LC-ωPBE-D3(BJ)/SMD//B3LYP-D4 with no outer waters predicts that the proton-coupled electron transfer [RuF(OH)2(H2O)3]⁺ + e⁻ + H⁺ → [RuF(OH)(H2O)4]⁺ in water (remark: the same calculation in ωB97M-V/SMD missed its lab check; the method's mean absolute error on like measurements is 0.44 V) has a standard reduction potential vs SHE of 1.12 V.
RPBE//r²SCAN+rVV10 gives the reaction HBr(g) → Br(surface) + 1/2 H2(g) on initially bare Al(110), after adsorbing 4.4 Br per nm² (0.90 nm² cell) (remark: r2SCAN+rVV10 missed its lab check) a mean reaction energy (from zero up to this coverage) of -1.22 eV.
r²SCAN+rVV10 with HSE06 band edges predicts that a Sn substitutional on Se in orthorhombic GeSe (remark: a charge may not be stable) has a transition level above valence band (0/-1) of 0.74 eV, a transition level below conduction band (0/-1) of 0.61 eV, a transition level above valence band (-1/-2) of 0.80 eV and a transition level below conduction band (-1/-2) of 0.56 eV.
rev-vdW-DF2//r²SCAN+rVV10 predicts that the reaction [C2H5O]* + Mo(PhEt)2 → [C2H5O]Mo(PhEt)* + PhEt (Mo(PhEt)2 = bis(ethylbenzene)molybdenum) at a full inhibitor layer of ethanol (bound by EtOH → C2H5O* + ½ H2; 5.9 per nm²), less one molecule per cell, on bare Mo(110) surface (simulation cell cross-section 1.54 nm²) (remark: not checked against measurements; a structure isn't fully relaxed; the reference layer relaxed to a lower form; the separated products may be too high) has a reaction energy (from the separated reactants to the separated products) of 0.21 eV.
r²SCAN molecular dynamics predicts that one impact of a neutral 5 eV Cl atom on bare Cu(111) (incident along the normal, aimed at a point 0.1 Å from the highest Cu atom, on a line that passes 0.10 Å from Cu at the top and 1.36 Å from Cu 2.1 Å below the top, slab at 0 K, depths below the host's highest atom, negative above it) (remark: the total energy wasn't well conserved; one trajectory, not a mean) has a kinetic energy of the slab (at 102.3 fs) of 2.87 eV, a kinetic energy of the slab (at 142.5 fs) of 2.61 eV, a kinetic energy of the slab (at 172.9 fs) of 3.14 eV, a kinetic energy of the slab (at 198.4 fs) of 4.02 eV, a kinetic energy of the slab (at 242.8 fs) of 2.86 eV and a kinetic energy of the slab (at 283 fs) of 2.86 eV.
r²SCAN+rVV10 predicts that Ca and Zr co-doped wurtzite AlN (8.33% and 8.33% of cation sites, respectively) ((0001) monodomain film, in-plane biaxial strain +1%, a single quasi-random Al40Ca4Zr4N48 configuration) (remark: not checked against measurements) has a piezoelectric constant e33 of 1.97 C/m², a piezoelectric constant e31 of -0.60 C/m², a piezoelectric constant e15 of -0.29 C/m² and a piezoelectric constant e31,f of a clamped film of -1.45 C/m².
ωB97M-V//ωB97X-D3(BJ) predicts that electron-impact ion-pair formation from gas-phase Si(OH)4 yielding Si(OH)3⁺ and OH⁻ (remark: not checked against measurements) has a thermochemical threshold energy at 0 K of 10.80 eV.
HSE06 ΔSCF on r²SCAN geometries gives an O atom (neighbours Zn at 1.91 Å (which has 4 O), Zn at 1.93 Å (4 O), Zn at 2.00 Å (4 O), In at 2.11 Å (6 O)) in non-crystalline In-Zn oxide of metal composition In:Zn = 1:3 (sample 3, generated by quenching, no defect introduced) (remark: not checked against measurements; a learned potential made the glass) a core-level O 1s binding-energy shift (relative to its element's mean in the defect-free film) of 0.05 eV.
DFT (LDA) gives Pca2₁ HfO2 with 6.25% Y on cation sites, compensated by vacancies on 1.56% of O sites ((001) layer biaxially strained by 0%, one Hf30Y2O63 quasirandom cell, no configurational averaging) (remark: not checked against measurements) a mean static permittivity (at fixed strain) of 21.2, a static permittivity normal to the film (at fixed strain) of 21.7, a mean optical permittivity of 5.09, a static permittivity along the long axis a (at fixed strain) of 18.9, a static permittivity along b (at fixed strain) of 22.9 and a static permittivity along the polar axis c (at fixed strain) of 21.7.
harmonic transition-state theory on optB88-vdW//rev-vdW-DF2 predicts that the reaction Ti(NH3)CpCl2* → TiCpCl2* + NH3* on N/Ti-terminated TiN(100) (remark: the same calculation in rev-vdW-DF2 missed its lab check on barriers) has a log10 of the forward rate constant in s⁻¹ (200 °C) of 12.5, a log10 of the forward rate constant in s⁻¹ (300 °C) of 12.6, a log10 of the forward rate constant in s⁻¹ (400 °C) of 12.6 and a log10 of the backward rate constant in s⁻¹ (300 °C, per site at unit coverages) of 4.3.
RPBE//rev-vdW-DF2 gives the reaction Ru(acac)(CO)2* → Ru(acac)(CO)* + CO* on Ru/Si-terminated CsCl-type RuSi(110) (acac: acetylacetonate) (remark: this method puts whole depositions too far uphill) a reaction energy (each species adsorbed separately) of -0.25 eV.
PBEsol (partly with r²SCAN force constants) + T-matrix and Boltzmann transport gives an Au substitutional on Ga in ZnInGaO4 (space group R3m) (ordered structure, neutral defects at 1 × 10²⁰ cm⁻³, 300 K, RTA) (remark: the same calculation in r2SCAN missed its lab check; the real, disordered material conducts heat much less well) a phonon frequency (below which 50% of the heat is carried) of 1.3 THz and a phonon mean free path (below which 50% of the heat is carried) of 210 nm.